Task: estimate the MACE-MPA-0 (machine-learned potential) result for a neutral Y antisite on the Au site (Y<sub>Au</sub>) in YAuSn (space group P6<sub>3</sub>mc, no. 186) (relative to the pure elements, supercell of 36 atoms).
Answer: formation energy 2.33 eV